Within LDA, Co2Sn3Pb (Fmm2) (pressurized to 8 GPa) is found to have a mean atomic volume of 16.8 Å³/atom.

Within MACE-MPA-0 (machine-learned potential), lead indium tantalate (Pb2InTaO6) (P4/mmm) is found to have a mean atomic volume of 14.3 Å³/atom.

Within HSE06, HfTiWC2 (R3m) is found to have a mean atomic volume of 12.4 Å³/atom.

Within SevenNet-0 (machine-learned potential), TiVNb2O8 (Immm) is found to have a mean atomic volume of 11.7 Å³/atom.